amorphous hafnium tantalum silicon oxide (Hf0.55Ta0.27Si0.18O2.135) by r²SCAN (remark: a learned potential made the glass) -> static dielectric constant 14.2
a-Te-Ge-Sn-S (21 at.% Ge, 15 at.% Sn and 11 at.% S, balance Te) by r²SCAN with HSE06's shift (remark: a learned potential made the glass) -> refractive index at 1550 nm 4.521
amorphous boron aluminum silicon oxide (B0.51Al0.29Si0.2O1.6) by r²SCAN+rVV10 (remark: a learned potential made the glass) -> density 2.238 g/cm³, Young's modulus 56.9 GPa, mean coordination of the cations 3.58, mean bond length 1.563 Å, formation energy -2.79 eV/atom
amorphous Mg54Si37Ti9 oxide by a learned potential -> density 2.818 g/cm³, number density 81.56 atoms/nm³, mean coordination of the cations 4.61
amorphous hafnium strontium silicon zirconium oxide (Hf0.52Sr0.19Si0.18Zr0.11O1.81) by r²SCAN with HSE06's shift (remark: a learned potential made the glass) -> calculated Tauc gap 5.60 eV, refractive index at 633 nm 1.898
amorphous boron silicon oxide (B0.54Si0.46O1.73) by r²SCAN (remark: a learned potential made the glass) -> static dielectric constant 3.42
amorphous tin zinc hafnium oxide (Sn0.68Zn0.23Hf0.09O1.77) by r²SCAN (remark: a learned potential made the glass) -> static dielectric constant 14.2
amorphous Sb33In19Te48 by r²SCAN+rVV10 (remark: a learned potential made the glass) -> density 5.947 g/cm³, Young's modulus 25.9 GPa, mean coordination 3.04, mean bond length 2.895 Å, formation energy -0.106 eV/atom
a-AlYSrON (23 at.% Al, 13.6 at.% Y, 6 at.% Sr, 50.5 at.% O and 6.9 at.% N) by r²SCAN (remark: a learned potential made the glass) -> static dielectric constant 12.8
amorphous zirconium aluminum oxide (Zr0.66Al0.34O1.83) by r²SCAN (remark: a learned potential made the glass) -> static dielectric constant 19.5
amorphous silicon calcium phosphorus oxide (Si0.5Ca0.33P0.17O1.755) by r²SCAN+rVV10 (remark: a learned potential made the glass) -> density 2.643 g/cm³, Young's modulus 57.6 GPa, mean coordination of the cations 4.77, mean bond length 1.956 Å, formation energy -3.03 eV/atom
a-Si2Te3 by r²SCAN+rVV10 (remark: a learned potential made the glass) -> density 4.272 g/cm³, Young's modulus 21.5 GPa, mean coordination 2.81, mean bond length 2.514 Å, formation energy 0.0280 eV/atom
a-Se-As-Ge (35 at.% As and 9 at.% Ge, balance Se) by r²SCAN with HSE06's shift (remark: a learned potential made the glass) -> refractive index at 1550 nm 2.772
amorphous Si50La21B19P10 oxide by r²SCAN+rVV10 (remark: a learned potential made the glass) -> density 3.145 g/cm³, Young's modulus 50.3 GPa, mean coordination of the cations 4.40, mean bond length 1.862 Å, formation energy -3.00 eV/atom
amorphous tantalum zirconium aluminum oxide (Ta0.73Zr0.22Al0.05O2.34) by r²SCAN (remark: a learned potential made the glass) -> static dielectric constant 21.0
amorphous As18Ge16Se55Te11 by r²SCAN with HSE06's shift (remark: a learned potential made the glass; this method failed a lab check: Tauc gap, between like materials) -> calculated Tauc gap 1.44 eV
amorphous zinc tungsten gallium oxide (Zn0.77W0.14Ga0.09O1.325) by r²SCAN (remark: a learned potential made the glass) -> static dielectric constant 14.8
amorphous Ti64Y36 oxide by r²SCAN with HSE06's shift (remark: a learned potential made the glass) -> calculated Tauc gap 4.33 eV, refractive index at 633 nm 2.240
amorphous La80Zr20 oxide by r²SCAN (remark: a learned potential made the glass) -> static dielectric constant 26.2
amorphous Hf72Al22Zr6 oxynitride with 6% N by r²SCAN (remark: a learned potential made the glass) -> static dielectric constant 18.0
amorphous hafnium aluminum lanthanum tantalum oxide (Hf0.48Al0.24La0.16Ta0.12O1.86) by r²SCAN (remark: a learned potential made the glass) -> static dielectric constant 17.7
amorphous Ti49Hf28Ta23 oxide by r²SCAN with HSE06's shift (remark: a learned potential made the glass) -> calculated Tauc gap 4.20 eV, refractive index at 633 nm 2.234
a-Se-Ge-Ga (38 at.% Ge and 14 at.% Ga, balance Se) by r²SCAN+rVV10 (remark: a learned potential made the glass) -> density 4.818 g/cm³, Young's modulus 35.2 GPa, mean coordination 3.20, mean bond length 2.497 Å, formation energy -0.235 eV/atom
amorphous aluminum titanium oxide (Al0.76Ti0.24O1.62) by r²SCAN (remark: a learned potential made the glass) -> static dielectric constant 12.7